Simulation summary

With r2SCAN, we obtain for a neutral missing iridium atom in CIrPdY<sub>2</sub> (P4/mmm, No. 123) (40-atom simulation cell) a DOS within ~0.4 eV of E<sub>F</sub> of 0.392 states/eV per atom.